Calculations on thermal ALD of Rh on Rh(111) from Rh(acac)(cod), then CH3CH2OH (doses: 10 Pa for 2 s then 100 Pa for 10 s, with 5 s purges, acac: acetylacetonate, cod: 1,5-cyclooctadiene) with a mean-field microkinetic model on RPBE//rev-vdW-DF2 (worse than guessing on published processes) (remark: this model missed its lab check; the model has no sink for the precursor's carbon, so any that stays limits growth; no growth of Rh, with solid C favoured; that may be false, as this functional puts deposition too far uphill) yield a net growth per cycle (GPC) of Rh at 400 °C of 0.00 atoms/nm².